DFT results

tetragonal Ni5GeSn [P4/mmm] | r2SCAN+rVV10 | volume: 12.8 Å³/atom